Computed values

| crystal | space group | system | theory | remark | result | experiment |
|---|---|---|---|---|---|---|
| PbIn₂CaBr₆ | R3, No. 146 | neutral point defect Ca_In (site 1 of 2), 30-atom cell, μi = μi(pure element) | SevenNet-l3i5 (machine-learned potential) | - | E_form -3.05 eV | - |
| Cs2SnSb2 | C2/c | neutral Sb vacancy, 30-atom cell | DFT-PBEsol | - | theoretical energy gap between occupied and unoccupied states 0.084 eV | - |
| AlZnCa₄(110) slab | P4/mmm, No. 123 | slab thickness = 10.4 Å | OFR2 | - | work function 2.97 eV | - |
| LuAuIn | P-62m | (10-10) surface, 13.3 Å film | DFT-PBEsol | - | work function 3.87 eV | - |
| zinc blende ZnO | - | point defect Br_O, on 1 of 16 sublattice sites | DFT-HSE06 | - | theoretical width of the largest electronic gap close to EF 2.098 eV; theoretical energy gap between occupied and unoccupied states 0.000 eV | undoped ZnO (zinc blende, F-43m): band gap 3.27 eV |
| ZnCuHf₄(101) slab | P4/mcc, No. 124 | slab thickness = 7.9 Å | DFT-PBEsol | - | density of states within about 0.2 eV of the Fermi energy 1.049 states/eV per atom | - |
| Cu₂AgCo₂ | P3m1, No. 156 | point defect Zn_Co (site 4 of 4), 8.33% Zn substitution | DFT-PBEsol | - | unit-cell edge length a 2.592 Å; unit-cell parameter c 21.02 Å; avg. dopant–NN distance (12 neighbors) 2.567 Å; relative change in mean atomic volume 0.636 % | - |
| cesium manganese tribromide(101̄0) slab | P6₃/mmc, No. 194 | slab thickness = 19.6 Å | DFT-PBEsol | not the ground state | surface formation energy 0.09 J m-2 | - |
| ZnLiKTe₂(100) slab | C2/m, No. 12 | slab thickness = 6.0 Å | DFT-r2SCAN | - | E_vac − E_VBM 3.99 eV | - |
| Be2In4SiGeN8 | Amm2 | - | DFT-PBEsol | - | average volume per atom 11.9 Å³ per atom | - |
| In4Se3S | Imm2 | Sb substituting for Se (site 1 of 3), 1 in 12 | MACE-MPA-0+D3(BJ) (machine-learned potential) | - | substitutional energy 1.55 eV | - |
| Mo₄W₃Nb₂(112̄0) slab | P3̄m1, No. 164 | slab thickness = 4.5 Å | DFT-HSE06 | - | density of states within about 0.2 eV of the Fermi energy 0.626 states/eV per atom | - |
| Ti6RhNi5 | C2/m | (100) surface, 12.7 Å film | BEEF-vdW | - | density of states within about 0.2 eV of the Fermi energy 1.209 states/eV per atom | - |
| TiP₂O₆F₂ | P3̄, No. 147 | - | rVV10 | - | average volume per atom 13.2 Å³ per atom | - |
| CaAuZn3 | - | (100) film, about 8 Å thick, with Ag for the outermost Au | DFT-PBEsol | - | mean nearest-neighbour (NN) spacing 2.628 Å; distance between the outermost atomic planes 6.359 Å; nearest-neighbour distance from a substitution site to the rest of the slab 2.569 Å | - |
| Pd₆Fe₁₆VMn | Fmmm, No. 69 | - | DFT-PBEsol | doubtful | total magnetic moment per atom 1.85 μ_B/atom | - |